Calculated properties

PBEsol run on orthorhombic Pd-Li compound Pd₅Li [Cmmm], on the lattice of Pd5Cu finished: calculated VBM–CBM gap = 0.00 eV
PBEsol run on rhombohedral indium gallium aluminum phosphide InGaAl₅P₇ [R3m], -1% biaxial strain in the (0001) plane finished: calculated VBM–CBM gap = 0.88 eV
HSE06 run on cubic strontium tin sulfide Sr₃SnS [Pm3̄m] finished: calculated VBM–CBM gap = 0.41 eV
r²SCAN run on rhombohedral MoSbF₆ [R3̄], on the lattice of MoBiF6 finished: calculated VBM–CBM gap = 2.24 eV
LAK run on trigonal aluminum lutetium scandium oxide Al₃LuSc₂O₉ [P3m1] finished: calculated VBM–CBM gap = 2.61 eV
HSEsol run on trigonal tantalum niobium tungsten carbide Ta₃NbW₂C₃ [P3m1], P3m1 order with 25% unlike pairs finished: calculated VBM–CBM gap = 0.00 eV
MS2 run on monoclinic ordered Y₂Ga₀.₅Al₀.₅N₃ [C2/m] finished: calculated VBM–CBM gap = 1.10 eV
HSEsol run on tetragonal Nb₉AsO₂₅ [P4/n], +3% uniaxial strain along [110] finished: calculated VBM–CBM gap = 3.66 eV
r²SCAN run on rhombohedral copper chromium telluride CuCrTe₂ [R3̄m], at 6 GPa (remark: doubtful: it relaxed to a cell whose proportions differ from the given one's by over 8%) finished: calculated VBM–CBM gap = 0.00 eV
HSE06 run on Ba4PtAu [C2/m] finished: calculated VBM–CBM gap = 0.00 eV
GW (G₀W₀@r2SCAN) run on orthorhombic C₂N₂Te₃ [Pnma], at 2 GPa finished: calculated VBM–CBM gap = 2.74 eV
HSE06 run on monoclinic strontium magnesium oxide SrMgO₄ [C2], +0.5% biaxial strain in the (100) plane finished: calculated VBM–CBM gap = 4.93 eV
HSE06 run on AgInSe2 [P42/m], +0.5% uniaxial strain along [100] finished: calculated VBM–CBM gap = 3.21 eV [measured: unstrained AgInSe2 (chalcopyrite, I-42d): band gap 1.24 eV]
HSE06 run on monoclinic CdPb₄Se₃Te₂ [Cm], on the lattice of CdHg4Se3Te2 finished: calculated VBM–CBM gap = 0.85 eV
MS0 run on monoclinic bismuth tantalum sulfide BiTaS₄ [C2/m] finished: calculated VBM–CBM gap = 0.00 eV
HSE06 run on Sn2SiGe2 [R3m], +2.4% biaxial strain in the (0001) plane (remark: doubtful) finished: calculated VBM–CBM gap = 0.34 eV
TASK run on tetragonal vanadium selenide V₂Se [P4/nmm], +1.6% uniaxial strain along [001] finished: calculated VBM–CBM gap = 0.00 eV
LDA run on orthorhombic InGa₅Sb₃As₃ [Pmm2] finished: calculated VBM–CBM gap = 0.00 eV
SG4 run on orthorhombic scandium selenide Sc₂Se₃ [Fddd], +2% biaxial strain in the (001) plane, other dimensions held finished: calculated VBM–CBM gap = 0.43 eV [measured: unstrained Sc2Se3 (Fddd): band gap 2.13 eV]
evGW0@r2SCAN run on monoclinic ordered Cd₀.₆Zn₀.₄Se₀.₆Te₀.₄ [Cm], -0.75% uniaxial strain along [100] finished: calculated VBM–CBM gap = 1.59 eV
HSE06 run on In2AlGaS4 [P1], on the lattice of In2AlGaSe4 finished: calculated VBM–CBM gap = 1.41 eV
PBEsol run on triclinic hafnium tin molybdenum oxide HfSnMo₂O₁₀ [P1̄] finished: calculated VBM–CBM gap = 2.85 eV
AM05 run on hexagonal Ta-Zr-V-Bi compound Ta₃Zr₃VBi₂ [P6̄2m] finished: calculated VBM–CBM gap = 0.00 eV
r2SCAN+D3(BJ) run on rhombohedral S [R3̄m], at 1.5 GPa finished: calculated VBM–CBM gap = 0.00 eV [measured: S (Fddd) at ambient pressure: band gap 2.5 eV]